First-principles data

DFT (LDA) gives In₄NAs₃ [R3m] a length of lattice vector a of 4.064 Å, a cell length c of 40.32 Å, a density of 6.030 g cm⁻³, a nearest-neighbor distance averaged over all atoms of 2.430 Å, a shortest N nearest-neighbour distance of 2.138 Å and a maximum first-shell bond length around nitrogen of 2.396 Å.
DFT-PBE gives TaNbO₄ [Cmmm] (pressurized to 12 GPa) an electronic density of states near the Fermi level (within about 0.2 eV) of 0.449 states/eV per atom.
DFT (LDA) gives Heusler LiAg₂Sn a ΔH_f of -0.26 eV atom⁻¹.
DFT-PBE predicts that ZrMoO₄ [P2₁] (+4.5% [001] uniaxial strain) has an electronic density of states near the Fermi level (within about 0.4 eV) of 0.349 states/eV per atom.
DFT-PBEsol predicts that NbW₅ [Cmmm] has a ΔH_f of -0.03 eV atom⁻¹.
HSE03 gives CaTiO₂Se [Pmm2] a calculated band gap E_g of 2.36 eV.
DFT-PBE predicts that Ti₄AgCu₃ [Amm2] (-1% (001) biaxial strain) has a cell volume per atom of 15.0 Å³ per atom.
PBE+D3(BJ) gives TiAsCl [P3m1] (+2% (0001) biaxial strain) a wavenumber of the lowest-lying optical phonon at the Brillouin zone centre (negative if imaginary) of 136.5 cm^-1.